Computed values

## rhombohedral LaSc2Ga2N5 [R-3m], with the lattice vectors of YSc2Ga2N5
hybrid DFT (HSE06) results
theoretical smallest direct gap: 1.474 eV

## tetragonal Rb2HfBr6 [I4/m]
DFT (r2SCAN) results
mean electronic relative permittivity: 3.148
long-wavelength refractive index (mean over directions): 1.774
birefringence (extraordinary less ordinary index): -0.002

## ilmenite LiNbO3
AM05 results
mean electronic relative permittivity: 4.441
long-wavelength refractive index (mean over directions): 2.107
birefringence (extraordinary less ordinary index): -0.422
experiment: LiNbO3 (R3c): electronic permittivity = 4.5 (single crystal, at 1060 nm, square of refractive index at 1.06 um), refractive index = 2.2 (at 1550 nm), size of the birefringence = 0.09 (single crystal, at 589 nm)

## tetragonal Ni2RhAl [P4/mmm], with the lattice vectors of Pt2RhAl
DFT (PBEsol) results
remark: without LO-TO splitting
highest zone-center phonon frequency: 205 cm⁻¹

## Cs2BrIF2 [I4mm]
hybrid DFT (HSE06) results
volume: 34.1 Å³ per atom

## cubic VPtGa [F-43m]
DFT (PBEsol) results
remark: doubtful: the gap is so narrow that the bands may be inverted
hole mass (harmonic mean over directions): 0.342 m_e

## LaY4Ag [P4/mmm]
hybrid DFT (HSE06) results
volume: 31.7 Å³ per atom

## cubic Nb6ReAl [Pm-3]
DFT (r2SCAN) results
volume: 17.3 Å³ per atom

## MgFe2O3 [C2/m], at 4.5 GPa
AM05 results
remark: not the ground state
density of states within about 0.4 eV of the Fermi level: 0.718 states/eV per atom
largest spin moment on one atom: 3.342 μB

## ScGaAl2N4 [Pmm2], +4.5% biaxial strain in the (001) plane
vdW-DF2 results
volume: 12.8 Å³ per atom

## triclinic Ge4TeSeS4 [P1]
DFT (PBEsol) results
mean distance from Se to its 2 nearest neighbours: 2.389 Å

## rhombohedral HgIn4Sb4S [R3m], uniaxially strained by +2% along [1-100]
DFT (r2SCAN) results
lowest optical phonon at the zone centre (negative if imaginary): 10.12 cm⁻¹

## rhombohedral Cd2SSe [R3m]
DFT (r2SCAN) results
lattice constant a: 4.248 Å
lattice constant c: 20.84 Å
density: 5.138 g/cm³
mean distance to the nearest neighbour: 2.575 Å
shortest distance from S to its first shell of neighbours: 2.546 Å
longest distance from S to its first shell of neighbours: 2.575 Å

## rhombohedral InSc2AlSb4 [R3m]
GAM results
volume: 36.0 Å³ per atom

## trigonal BiSbSSe2 [P3m1]
r²SCAN+rVV10 results
hole mass (harmonic mean over directions): 0.321 m_e

## ZrFe5 [F-43m], at 5 GPa
hybrid DFT (HSE06) results
density of states within about 0.2 eV of the Fermi level: 0.178 states/eV per atom
spin polarisation near the Fermi level: 54.12 %
largest spin moment on one atom: 3.179 μB

## monoclinic Ti2Au3 [C2/m]
hybrid DFT (HSE06) results
remark: doubtful
volume: 17.0 Å³ per atom

## PdCd2Ga [Fmmm]
hybrid DFT (HSE06) results
density of states within about 0.4 eV of the Fermi level: 0.263 states/eV per atom
highest zone-centre vibration of the computed cell: 186.7 cm⁻¹

## rhombohedral La2Pd3Ge [R-3m]
PET-OMat-S (machine-learned potential) results
bulk modulus: 93 GPa

## orthorhombic Hf3SiO8 [Immm]
DFT (r2SCAN) results
remark: without LO-TO splitting
highest zone-center phonon frequency: 849 cm⁻¹

## Rb3TeH [Pm-3m]
DFT-LDA results
volume: 31.6 Å³ per atom

## tetragonal CaSeO4 [I41/amd]
mBEEF results
remark: doubtful
hole mass (harmonic mean over directions): 3.746 m_e

## orthorhombic Ca2CoNiIn4 [Amm2]
DFT (PBEsol) results
bulk modulus: 66 GPa

## orthorhombic Sr2SnO4 [Cmce], external pressure of 2.5 GPa
MACE-MPA-0 (machine-learned potential) results
volume: 15.0 Å³ per atom